| Compound | Theory | Result |
|---|---|---|
| BaAg<sub>5</sub> (0001) on top of MgO (100), fit 2 | r2SCAN+rVV10 | d<sub>min</sub> (film–substrate) 2.62 Å; interfacial dipole energy 1.28 eV |
| CaS (100) on top of LaBr<sub>3</sub> (10-11) | r2SCAN+rVV10 | work of interfacial separation 0.358 J/m²; d<sub>min</sub> (film–substrate) 2.81 Å; interfacial dipole energy -1.00 eV |